DFT results

We ran DFT-HSE06 on Cd substituting for Au (next to 4 Al, 1 Au and 5 Mn) in Mn2Au3Al (P4mm) (1 in 12) and found that its density of states within about 0.4 eV of the Fermi level is 0.224 states/eV per atom, its spin polarisation near the Fermi level is 8.50 %, its net spin moment of the cell is 35.98 μB and its largest spin moment on one atom is 4.454 μB.
When the point defect Rb(Cs) in tetragonal Cs2CaF4 (No. 139) (1 of 10 replaced) is calculated with rev-vdW-DF2 (remark: doubtful: it includes the strain energy of another functional's geometry), the substitution energy is 0.13 eV.